Simulation summary

HSE predicts that the calcium cerium hafnium nitride Ca2CeHfN4 (P2/m, No. 10) has a calculated least direct gap of 1.82 eV, a calculated band gap with spin-orbit coupling of 1.74 eV and a calculated least direct gap with spin-orbit coupling of 1.79 eV.